First-principles data

When Oᵢ in alpha-quartz silicon(IV) oxide (spin magnetic moments of 1 and 0 μB in charge states -1 and -2, respectively, metastable in charge state -2) is calculated with HISS (remark: from an extrapolated curve; such barriers missed their lab check, and real ones can be far lower), the classical capture barrier from the configuration-coordinate curves (hole capture at charge -2) is 2.25 eV.
We ran r2SCAN+rVV10//rev-vdW-DF2 on Ir(cod)Cp adsorbed on Ir(111) (cod: 1,5-cyclooctadiene) (remark: the same calculation in rev-vdW-DF2 missed its lab check on binding energies) and found that its harmonic free energy of adsorption at 10 Pa (200 °C) is -0.22 eV, its harmonic free energy of adsorption at 10 Pa (300 °C) is 0.07 eV and its harmonic free energy of adsorption at 10 Pa (400 °C) is 0.36 eV.